Calculated properties

[HSE06] 4H-SiC, P–vacancy defect pair (P_Si–V_C), 4H polytype, charge +2, spin 1/2, on the quasi-cubic site of C and the quasi-cubic site of Si, about C3v symmetry, nucleus: C with 1 P at 1.81 Å and 3 Si at 1.91 to 1.93 Å, 1.81 Å from the atom with the most spin, mean of 3 alike: A_iso(¹³C) = 20.9 MHz, dipolar ¹³C hyperfine coupling constant T (A∥ = a_iso + 2T) = 5.21 MHz, spin density integrated over the atom's Voronoi cell = 0.050 electrons, local s-channel spin population (PAW-sphere projection) = 0.004 electrons, atomic p spin population ρ_p (PAW sphere) = 0.024 electrons